Calculations on the (110) face of InAlP2 in I-42d, no. 122 (8.0 Å slab) with HSE06 yield an IP of 6.02 eV.
With mTASK, we obtain for H_O (5-fold site) in CaGeO3 perovskite in Pnma, no. 62 (8.33% H doping) a theoretical widest gap in the density of states around EF of 3.002 eV and a theoretical gap between the highest occupied and lowest unoccupied levels of 0.000 eV.
Calculations on LaY2Li3 in P4/mmm, no. 123 with rSCAN yield a near-Fermi-level density of states (DOS, window half-width ≈ 0.4 eV) of 1.204 states/eV per atom.
Calculations on Ca_Mg in MgHf2Zr in P4mm, no. 99 (on 1 of 9 sublattice sites) with HSE06 yield a near-Fermi-level density of states (DOS, window half-width ≈ 0.4 eV) of 0.771 states/eV per atom.
Calculations on Sb_Bi in BiBO3 in P21/c, no. 14 (on 1 of 8 sublattice sites) with HSE06 yield a theoretical widest gap in the density of states around EF of 4.385 eV and a theoretical gap between the highest occupied and lowest unoccupied levels of 4.385 eV.
With HSE06, we obtain for neutral Zr_i in Na2ZrF6 in P-31m, no. 162 (27-atom cell, chemical potentials of the pure elements) (remark: doubtful: it includes the strain energy of another functional's geometry) a formation energy of 4.33 eV.
Calculations on Zr_Y (9-fold site) in Y2I3 in C2/m, no. 12 (on 1 of 12 sublattice sites) with HSE06+D3(BJ) yield a substitutional energy of 1.39 eV.
With PBEsol, we obtain for a (10-10) film of MgIn2As2 (about 10 Å thick (on the ordered crystal's own axes), with Tl for the outermost In) a near-Fermi-level density of states (DOS, window half-width ≈ 0.2 eV) of 0.618 states/eV per atom.
With r2SCAN+rVV10, we obtain for neutral Ni_In in Ti2Pd2Ni2InAl in P-4m2, no. 115 (32-atom simulation cell) (remark: doubtful: the average over energy may be far from the value at the Fermi level itself, and can even change the other way) a near-Fermi-level density of states (DOS, window half-width ≈ 0.4 eV) of 0.737 states/eV per atom.
With rev-vdW-DF2, we obtain for neutral V_Mo (site 3 of 3) in TiMo3Se2Te6 in P3m1, no. 156 (36-atom cell, chemical potentials of the pure elements) a formation energy of 3.19 eV.
Calculations on neutral V_O in Lu2O2S in P-3m1, no. 164 (30-atom cell, chemical potentials of the pure elements) with HSE06 yield a formation energy of 6.43 eV.
Calculations on Si_P in cristobalite-type PNO in I212121, no. 24 (on 1 of 12 sublattice sites) with vdW-DF-C09 yield a total spin magnetic moment of the cell of 1 Bohr magnetons and a maximum site-projected spin moment of 0.319 Bohr magnetons.
Calculations on the (010) face of orthorhombic Cr2B (3.6 Å slab) with LDA yield a work function φ of 4.11 eV. As measured, Cr2B (Fddd) has a work function of 2.46 eV (extrapolated to 0 K from linear high-temperature dependence).
Calculations on the (110) face of NbPd in P4/mmm, no. 123 (7.9 Å slab) with r2SCAN+rVV10 yield a work function φ of 4.34 eV.
Calculations on a neutral C interstitial in SrZnSi in P63/mmc (24-atom cell) with mBEEF (remark: doubtful: the average over energy may be far from the value at the Fermi level itself, and can even change the other way) yield a near-Fermi-level density of states (DOS, window half-width ≈ 0.4 eV) of 0.235 states/eV per atom.
Calculations on Ru_Ga (site 2 of 2) in In5Ga2P7 in R3m, no. 160 (on 1 of 6 sublattice sites) with PBEsol (remark: doubtful: it relaxed to a cell whose proportions differ from the given one's by over 8%) yield a total spin magnetic moment of the cell of 1 Bohr magnetons and a maximum site-projected spin moment of 0.360 Bohr magnetons.